Computed values

RPBE//rev-vdW-DF2 run on reaction RhCp(CO)2* → Rh(CO)2* + (Cp)* on Rh(211) precovered with 7.9 NH per nm², A = 1.78 nm² (remark: the clean surface's value is doubtful) finished: change in transition-state energy from the clean surface, with both energies relative to the gas = 2.79 eV
RPBE//rev-vdW-DF2 run on reaction Al(CH3)2Cl* → Al(CH3)2* + Cl* on Al-terminated RuAl(100) precovered with 1.9 dmbd per nm², 1.61 nm² cell, dmbd: 2,3-dimethylbutadiene (remark: the barrier may be too high, as the path starts above the reactants' lowest state; the saddle has no imaginary mode on a rigid slab; the clean surface's cell may differ in width) finished: change in transition-state energy from the clean surface, with both energies relative to the gas = 0.58 eV
r2SCAN+rVV10//rev-vdW-DF2 run on Al(CH₃)₂Cl* → Al(CH₃)Cl* + CH₃* on Cp-precovered (3.7 nm⁻²) Al/Ni-terminated NiAl(110), A = 1.64 nm² (remark: the same calculation in rev-vdW-DF2 missed its lab check on clean surfaces' barriers; it binds differently on the clean surface; the clean surface's cell may differ in width) finished: change in transition-state energy from the clean surface, with both energies relative to the gas = 1.30 eV
RPBE//rev-vdW-DF2 run on the reaction TaBr5* → TaBr4* + Br* on Al-terminated Al3Ta(110) precovered with 17.2 H per nm², 1.4 nm² cell (remark: the saddle has no imaginary mode on a rigid slab; the surface itself rearranges; the layer rearranges into a higher form than its reference, and a lower one may exist; the search may have missed a lower arrangement of the layer; may include a further rebuilding of the surface; the saddle is mainly another motion than the bond's breaking; it binds differently on the clean surface) finished: change in transition-state energy from the clean surface, with both energies relative to the gas = 0.99 eV
RPBE//rev-vdW-DF2 run on RuF₅* → RuF₄* + F* on CsCl-type RuSi(110), Ru/Si termination, 16.5 Ru per nm² precoverage, A = 0.97 nm² (remark: the clean surface's value is doubtful) finished: change in transition-state energy from the clean surface, with both energies relative to the gas = -1.39 eV
RPBE//rev-vdW-DF2 run on splitting of surface-bound CH₃OH into surface-bound CH₃O and H on the ruthenium (0001) surface already carrying 1.9 cyclopentadienyl ligands per square nanometer, A = 1.59 nm² (remark: the clean surface's cell may differ in width) finished: change in transition-state energy from the clean surface, with both energies relative to the gas = 0.03 eV
r2SCAN+rVV10//rev-vdW-DF2 run on decomposition of adsorbed Ir(CH₂CHCH₂)₃ to adsorbed Ir(CH₂CHCH₂)₂ and adsorbed CH₂CHCH₂ on Ir(111) with 7.4 preadsorbed O atoms per nm², A = 1.61 nm² (remark: the same calculation in rev-vdW-DF2 missed its lab check on clean surfaces' barriers; it binds differently on the clean surface; the clean surface's value is doubtful) finished: change in transition-state energy from the clean surface, with both energies relative to the gas = 0.27 eV
RPBE//rev-vdW-DF2 run on the reaction N2O* → NO* + N* on Mo(110) precovered with 8.9 Cl per nm², 1.12 nm² cell (remark: the layer rearranges into a higher form than its reference, and a lower one may exist; the clean surface's value is doubtful) finished: change in transition-state energy from the clean surface, with both energies relative to the gas = 2.14 eV